{"compound": "ZrGa", "space_group": "I41/amd", "method": "r2SCAN", "percent a-axis strain at 1% volumetric strain": 0.35, "percent change in lattice parameter c per 1% change in volume": 0.29}
{"compound": "lithium decahydrodecaborate (Li2B10H10)", "space_group": "P6422", "method": "r2SCAN", "highest phonon frequency ω_max [1/cm]": 2605, "⟨ωph⟩ [1/cm]": 966, "first-moment Debye temperature [K]": 1854, "maximum phonon gap width Δω_max [1/cm]": 1426, "zero-point vibrational energy (ZPVE) [meV atom⁻¹]": 179.7, "specific heat at constant volume at 298 K [J g⁻¹ K⁻¹]": 1.63}
{"compound": "SrSbF7", "space_group": "P-1", "method": "r2SCAN", "largest ωLO among the polar modes [1/cm]": 712}
{"compound": "C8H7O9Tb", "space_group": "P-1", "method": "r2SCAN+rVV10 and r2SCAN", "frequency ω of the strongest infrared-active mode [1/cm]": 2356, "integrated molar absorption coefficient of the strongest IR band [km/mol]": 4318, "total integrated IR intensity [km/mol]": 17929, "largest ωLO among the polar modes [1/cm]": 3527}